α-cristobalite SiO2(101) surface with 4.9 single silanol groups per nm², surface O atom (bonded to Si, and to Hf of the adsorbate; 0.3 Å below the adsorbate-free surface's top heavy atom) beside the adsorbed product of the step O-Hf(NEt2)3* + H2S → O-Hf(NEt2)2(SH)* + HNEt2 (earlier: Hf(NEt2)4 binds at O-H and loses NEt2 as HNEt2), adsorbate coverage of 0.61 per nm² by r2SCAN+rVV10 (remark: the product may have lower forms) → bond length O-Si 1.60 Å, bond length O-Hf (to the adsorbate) 1.98 Å
β-Si3N4 (0001) with surface densities of 6.0 nm⁻² for OH and 6.0 nm⁻² for NH, surface O atom (bonded to Si, and to Ti of the adsorbate; accepting an H bond from N; 0.1 Å above the adsorbate-free surface's top heavy atom) beside reacted Ti(NMe2)4 (turned into C8H25N4Ti (with H from the slab, on O)), adsorbate coverage of 0.67 per nm² by r2SCAN+rVV10 (remark: the surface is metastable, as it has a lower form; other products may be lower) → bond length O-Si 1.60 Å, bond length O-Ti (to the adsorbate) 2.10 Å, hydrogen-bond length from H to its acceptor (accepted from N) 1.84 Å